According to LAK on r²SCAN geometries, a Ga atom (bonded to 4 O; 3.67 Å from the defect) at interstitial H (charge +1; as a hydroxyl; nearest metals Zn at 2.4 Å, Ga at 2.4 Å, In at 2.7 Å, Zn at 3.1 Å and In at 3.1 Å) in amorphous In-Ga-Zn-O (In:Ga:Zn = 1:3:2) (remark: such values missed their lab check; a learned potential made the glass) has a ⁷¹Ga quadrupole coupling constant (C_Q) of 9.8 MHz.
At the r²SCAN level, a Ga atom (bonded to 4 O; 2.65 Å from the defect) at interstitial H (charge +1; as a hydroxyl; nearest metals Zn at 2.4 Å, Zn at 2.4 Å, Ga at 2.7 Å, In at 2.9 Å and Zn at 3.4 Å) in a-InGaZnO4 at a low density of 4.75 g/cm³ (remark: such values missed their lab check; a learned potential made the glass) shows a ⁷¹Ga quadrupole coupling constant (C_Q) of 20.9 MHz and an electric field gradient asymmetry parameter of 0.62.
At the r²SCAN level, a Ga atom (bonded to 4 O; to 5 O without the defect; 3.89 Å from the defect) at interstitial H (charge -1; as H on metal; nearest metals Ga at 1.6 Å, Ga at 2.3 Å, Ga at 2.6 Å, Ga at 2.7 Å and Ga at 3.1 Å) in Ga2O3 in the amorphous phase (remark: such values missed their lab check; a learned potential made the glass; usually not the lowest form at this charge; includes a lasting rearrangement of the glass) shows a ⁷¹Ga quadrupole coupling constant (C_Q) of -17.0 MHz and an electric field gradient asymmetry parameter of 0.31.
At the LAK on r²SCAN geometries level, a Ga atom (bonded to 4 O at 1.78 to 1.93 Å) in amorphous In-Ga-Zn oxide (In:Ga:Zn = 1:1:2) (defect-free, quenched sample 5) (remark: such values missed their lab check; a learned potential made the glass) shows a ⁷¹Ga quadrupole coupling constant (C_Q) of -24.1 MHz.